Calculated properties

Compound, Case, Method, Remark, Decadic logarithm of the uptake rate ratio r(Mo(110))/r(SiOCH) at 250 °C, Decadic logarithm of the uptake rate ratio r(Mo(110))/r(SiOCH) at 350 °C
"bare Mo(110) versus methylated amorphous SiO₂ (a model of SiOCH), with 2.8 Si-CH₃ and 1.4 OH per nm²", "initial uptake of bis(ethylcyclopentadienyl)ruthenium after the inhibitor 3-hexyne (100 Pa; a layer with a one-molecule gap in each cell wherever it stays), precursor gas at 10 Pa", transition-state theory on r²SCAN+rVV10 (no better than guessing on published processes), "this method missed its lab check on sticking probabilities; first steps on ideal surfaces, not a film's selectivity; one patch of a glass that a learned potential made; the slab may have a lower form; this approach missed its lab check on selectivity; uptake on Mo(110) is rough; uptake on SiOCH may be too high", 15.5, 12.2